Computed values

Task: estimate the DFT-LDA result for monoclinic (P21/c) ZrO2 with La on 12.5% of the cation sites and Ta on 12.5% of the cation sites (stress-free, one quasi-random Zr24La4Ta4O64 cell) (remark: not checked against measurements; the polar phase is strongly distorted).
Answer: energy referenced to the polar Pca21 structure 5.5 meV per formula unit

Q: What does DFT (PBEsol) give for HfO2 in the antipolar Pbca structure, dual-substituted on the cation sublattice with 12.5% Gd and 12.5% Ta (stress-free, one quasi-random Hf24Gd4Ta4O64 cell) (remark: not checked against measurements)?
A: The energy referenced to the polar Pca21 structure is -12.0 meV per formula unit.

Task: estimate the HSE06 on r²SCAN+rVV10 geometries result for Gd,Si-codoped m-ZrO2 (P21/c), 6.25% Gd and 3.12% Si per cation site, compensating V_O on 1.56% of O sites (stress-free, one quasi-random Zr29Gd2SiO63 cell) (remark: not checked against measurements).
Answer: energy referenced to the polar Pca21 structure -51.3 meV per formula unit

Q: What does DFT-LDA give for HfO2 in the antipolar Pbca structure, dual-substituted on the cation sublattice with 12.5% Y and 12.5% Ta (stress-free, one quasi-random Hf24Y4Ta4O64 cell) (remark: not checked against measurements)?
A: The energy referenced to the polar Pca21 structure is -15.5 meV per formula unit.